First-principles data

derived from a search for surface states (r2SCAN+rVV10) run on tetragonal Ca2BiBr (I4_1/amd) (remark: a narrow gap among heavy atoms, without spin-orbit coupling) finished: share of the crystal's semilocal gap that the face keeps = 99 %
derived from a search for surface states (r2SCAN) run on Nd2Si3O9 (P63/mcm) (remark: 4f levels left out) finished: share of the crystal's semilocal gap that the face keeps = 80 %
derived from a search for surface states (r2SCAN+rVV10) run on orthorhombic Al3AsS3 (Pmn2_1) finished: share of the crystal's semilocal gap that the face keeps = 99 %
derived from a search for surface states (r2SCAN+rVV10) run on Mg3In2AlP3Se2S (Pmn21) finished: share of the crystal's semilocal gap that the face keeps = 99 %